silicon, chlorine interstitial defect paired with substitutional carbon, charge +1 by r2SCAN (remark: such values missed their lab check; one k-point can split like atoms by about 0.3 eV; the frozen core may make Si's shifts 10 to 20% too large) => initial-state Si 2p binding-energy shift from the perfect crystal (one atom 3.3 Å from the defect's centre, the highest in value of 3 sorts there) 0.97 eV, initial-state Si 2p binding-energy shift from the perfect crystal (one atom 3.4 Å from the defect's centre) 0.43 eV, initial-state Si 2p binding-energy shift from the perfect crystal (one atom 3.6 Å from the defect's centre) 0.32 eV, initial-state Si 2p binding-energy shift from the perfect crystal (one atom 3.7 Å from the defect's centre) 0.32 eV, initial-state Si 2p binding-energy shift from the perfect crystal (one atom 3.8 Å from the defect's centre) 0.43 eV, initial-state Si 2p binding-energy shift from the perfect crystal (one atom 3.9 Å from the defect's centre) 0.33 eV
α-quartz silica, antimony replacing silicon, charge +1 by r2SCAN (remark: such values missed their lab check; the frozen core may make Si's shifts 10 to 20% too large) => initial-state Si 2p binding-energy shift from the perfect crystal (mean over 4 atoms 3.2 Å from the defect's centre) 1.08 eV
beta-silicon nitride, hydrogen interstitial defect paired with a missing nitrogen atom, charge +2, on the N site with 3 Si at 1.73 Å by r2SCAN (remark: such values missed their lab check; the frozen core may make Si's shifts 10 to 20% too large) => initial-state Si 2p binding-energy shift from the perfect crystal (mean over 2 atoms 1.8 Å from the defect's centre) 1.61 eV, initial-state Si 2p binding-energy shift from the perfect crystal (one atom 2.5 Å from the defect's centre) 1.85 eV, initial-state Si 2p binding-energy shift from the perfect crystal (one atom 3.3 Å from the defect's centre) 0.95 eV
4H-silicon carbide (space group P63mc), native carbon interstitial, 4H polytype, charge +2, on the C site with 4 Si at 1.89 Å by r2SCAN (remark: such values missed their lab check; the frozen core may make Si's shifts 10 to 20% too large) => initial-state Si 2p binding-energy shift from the perfect crystal (mean over 2 atoms 1.9 Å from the defect's centre) 1.27 eV, initial-state Si 2p binding-energy shift from the perfect crystal (mean over 2 atoms 2.6 Å from the defect's centre) 1.23 eV, initial-state Si 2p binding-energy shift from the perfect crystal (mean over 2 atoms 3.1 Å from the defect's centre) 0.74 eV